First-principles data

When the Si–N scission reaction between F⁻ and a water-solvated silicon nitride cluster (SiF3-NHSiF3) (3 further explicit waters, etchant at 1 mol/L, associative path) is calculated with PBE0-D3(BJ)/SMD//B3LYP-D4 (remark: this method missed its lab check), the TS4 Gibbs energy ΔG referenced to the separate reactants at 25 °C (Si–N bond rupture) is -39.3 kJ/mol and the free energy of the product complex with respect to the isolated reactants at 25 °C is -58.5 kJ/mol.
When Si–Si scission by aqueous NH4⁺/HF2⁻ in SiH2(OH)-SiH3 (Si cluster model) (3 further explicit waters, etchant at 1 mol/L, its parts already together, associative path) is calculated with DLPNO-CCSD(T)/CBS//B3LYP-D4 plus ωB97M-V/SMD solvation (remark: this method missed its lab check; in ωB97M-V/SMD it lies below a neighboring minimum, so is no barrier from that side), the ΔG‡ of TS4 (H transfer) measured from the separated reactants at 25 °C is 49.5 kJ/mol.
When the aqueous cleavage of the Ti-O bond of Ti(OSiH3)2(OH)-OSiH3 (a cluster model of a silicate of Ti) by HF2⁻ (3 further explicit waters, etchant at 1 mol/L, a path on which the metal first binds the new group) is calculated with LC-ωPBE-D3(BJ)/SMD//B3LYP-D4 (remark: this method missed its lab check; no saddle was found, so a constrained structure stands in for it; includes the metal's uptake of water; the metal may hold too few waters; forms with a further bridge, which can be much lower, were left out), the TS4 Gibbs energy ΔG referenced to the separate reactants at 25 °C (Ti–O bond rupture) is 2.5 kJ/mol.
When cleavage of the Zr–O bond of ZrF3–OSi(OH)3, a molecular model of zirconium silicate, by HF together with H3O⁺ in water (3 further explicit waters, etchant at 1 mol/L, its parts already together, a path on which the metal first binds the new group) is calculated with ωB97M-V/C-PCM//B3LYP-D4 (remark: this method missed its lab check; includes the metal's uptake of water; the metal may hold too few waters; forms with a further bridge, which can be much lower, were left out), the TS4 Gibbs energy ΔG referenced to the separate reactants at 25 °C (Zr–O bond rupture) is -86.8 kJ/mol and the free energy of the product complex with respect to the isolated reactants at 25 °C is -88.0 kJ/mol.
When the aqueous cleavage of the Si-N bond of Si(NH2)2F-NHSiH3 (a cluster model of silicon nitride) by H3PO4 with H3O⁺ (3 further explicit waters, etchant at 1 mol/L, its parts already together, associative path) is calculated with LC-ωPBE-D3(BJ)/SMD//B3LYP-D4 (remark: this method missed its lab check), the ΔG‡ of TS4 (H transfer) measured from the separated reactants at 25 °C is -87.8 kJ/mol and the Gibbs energy ΔG of transition state 6 (silicon–nitrogen bond cleavage) at 25 °C referenced to the reactants at infinite separation is -85.3 kJ/mol.